Computed values

Q: What does r2SCAN give for Ni2SiAs (space group P21/m)?
A: The ΔH_f is -0.34 eV per atom.

Q: What does r2SCAN+rVV10 give for Cs₂Cu₂TiGeS₆ (space group C2)?
A: The density is 3.80 g/cm3, the energy above the convex hull of competing phases is 61 meV per atom and the crystal binding energy relative to isolated atoms is 4.12 eV per atom.

Task: estimate the r2SCAN+rVV10 result for the (100) surface plane of Ba₂CaH₆ (space group Cmce).
Answer: VBM depth below vacuum 5.53 eV

Q: What does r2SCAN give for the (111) surface plane of C16 Zr₂Ni (no spin)?
A: The surface energy per unit area is 1.97 J m-2.

Q: What does r2SCANh give for Ag₁₆PdTa₁₅O₄₇F (space group P1)?
A: The computed band gap is 2.07 eV.

Task: estimate the r2SCAN result for Ba7Ta6O21 (space group C2/m).
Answer: V/N 15.7 A^3/atom

Task: estimate the HSE06, as a correction to r2SCAN+U+rVV10 result for the (0001) surface plane of Li₂Ni₄O₅ (space group P3̄m1) (against: water).
Answer: HSE06 ionisation potential (IP) 3.43 eV and EA (HSE06) -1.38 eV

Q: What does r2SCAN+rVV10 give for MgTe (space group P63/mmc)?
A: The weighted surface energy of the Wulff shape is 0.57 J m-2 and the formation energy of a 5-nanometer particle is -0.886 eV per atom.